VNb$_{2}$TaO$_{8}$ [P2/m, #10] was studied in LDA, where its density of states N(E) averaged over approximately E$_{F}$ ± 0.4 eV equals 0.512 states/eV per atom, its spin polarisation near the Fermi level equals 28.32 % and its highest spin magnetic moment among all atomic sites equals 1.797 μ_B.